Calculated properties

compound, symmetry, functional, K0 [GPa]
CuIn3As2S2, P-4m2, DFT-PBEsol, 64
Li5InO4, P2/m, DFT-PBEsol, 101
Ca2IrSi, Amm2, DFT-PBEsol, 56
RbKO, F-43m, SevenNet-0 (machine-learned potential), 26